## y-O$_{7}$Si$_{2}$Y$_{2}$, -2% uniaxial strain along [100]
PBE results
remark: doubtful
hole effective mass (harmonic mean over directions): 4.190 m_0

## PbTi2SnO6 (space group P4/mmm), at 3 GPa
r2SCAN results
hole effective mass (harmonic mean over directions): 0.420 m_0

## GeSi2N4 (space group Pm), +1.5% uniaxial strain along [100]
GFN1-xTB (tight binding) results
hole effective mass (harmonic mean over directions): 2.049 m_0
strain energy E$_{s}$: 1.577 meV per atom
axial stress under uniaxial loading (tensile positive): 2.894 GPa

## orthorhombic ordered Sb$_{2}$Se$_{1.5}$S$_{1.5}$ (space group Pmn2$_{1}$, No. 31)
LDA results
hole effective mass (harmonic mean over directions): 1.141 m_0

## ScTaO4 (space group Cmmm)
WC results
hole effective mass (harmonic mean over directions): 2.088 m_0

## trigonal La$_{2}$LuO$_{6}$Y (space group P3m1, No. 156), -0.75% biaxial strain in the (0001) plane
PBEsol results
remark: doubtful
hole effective mass (harmonic mean over directions): 1.116 m_0

## SrTiN2 (space group P4/nmm)
PBEsol results
remark: doubtful
hole effective mass (harmonic mean over directions): 0.344 m_0

## monoclinic Cs$_{4}$P$_{2}$S$_{5}$ (space group Cm, No. 8)
PBEsol results
remark: doubtful
hole effective mass (harmonic mean over directions): 3.220 m_0